Simulation summary

[MACE-MPA-0 (machine-learned potential)] Co-Ni compound Co3Ni (P4/mmm), (1 1 0)-oriented surface, film 6.9 angstroms in thickness: surface formation energy = 2.53 J/m2
[DFT (PBE)] trigonal tellurium (10-11) (P3221), film 14.8 angstroms in thickness (remark: doubtful: it includes the strain energy of another functional's geometry): surface formation energy = 0.25 J/m2
[PET-MAD-S 1.6 (machine-learned potential)] TiSi2-type titanium digermanide (1 0 0), film 7.5 angstroms in thickness: surface formation energy = 1.58 J/m2
[SevenNet-0 (machine-learned potential)] Hf2CN (10-10) (P-3m1), film 5.5 angstroms in thickness: surface formation energy = 2.02 J/m2
[DFT (r2SCAN)] ZrTi2 (P-6m2), (11-20) surface, 7.0 Å film: surface formation energy = 2.10 J/m2
[PBE+D3(BJ)] CdZn2S2Se (P3m1), (11-20) surface, 3.9 Å film (remark: doubtful: it includes the strain energy of another functional's geometry): surface formation energy = 0.43 J/m2
[SevenNet-0 (machine-learned potential)] anhydrite (CaSO4) (Cmcm), (100) surface, 10.5 Å film: surface formation energy = 0.24 J/m2
[DFT (LDA)] Zn2SSe (11-20) (R3m), film 5.9 angstroms in thickness: surface formation energy = 0.70 J/m2
[PET-OMat-S (machine-learned potential)] tungsten molybdenum silicide W2MoSi6 (C2/m), (1 0 0)-oriented surface, film 11.7 angstroms in thickness: surface formation energy = 2.21 J/m2
[DFT (LDA)] gamma-titanium aluminide (1 1 0) (P4/mmm), film 12.0 angstroms in thickness: surface formation energy = 1.91 J/m2
[DFT (PBE)] lutetium yttrium nickel antimonide LuY2Ni3Sb3 (P3m1), (11-20)-oriented surface, film 9.0 angstroms in thickness: surface formation energy = 1.25 J/m2
[PW91] Sr-122 (1 0 1) (I4/mmm), film 11.1 angstroms in thickness (remark: doubtful: it includes the strain energy of another functional's geometry): surface formation energy = 1.22 J/m2